{"formula": "CoCuAl2", "sg": "Pmn21", "xc": "DFT-PBEsol", "energy of formation [eV per atom]": -0.33}
{"formula": "SnSi₂O₆", "sg": "C222", "xc": "DFT-PBE", "remark": "doubtful: it includes the strain energy of another functional's geometry", "energy of formation [eV per atom]": -2.29}
{"formula": "Si₆Ge₃CSn₂", "sg": "P1", "xc": "PET-OMat-S (machine-learned potential)", "energy of formation [eV per atom]": 0.20}
{"formula": "ordered MgSe₀.₇₅S₀.₂₅", "sg": "Pm3̄m", "xc": "DFT (LDA)", "energy of formation [eV per atom]": -1.28}
{"formula": "Nb2WMo2", "sg": "R-3m", "xc": "DFT-PBE", "remark": "doubtful: it includes the strain energy of another functional's geometry", "energy of formation [eV per atom]": -0.06}
{"formula": "Li4Mg3Cd", "sg": "R-3m", "xc": "DFT (LDA)", "energy of formation [eV per atom]": -0.14}
{"formula": "Y₄P₂SeS₂", "sg": "P4̄2m", "xc": "DFT-r2SCAN", "remark": "doubtful: it includes the strain energy of another functional's geometry", "energy of formation [eV per atom]": -1.54}
{"formula": "Mg3AlSi8", "sg": "R-3m", "xc": "DFT-r2SCAN", "energy of formation [eV per atom]": 0.11}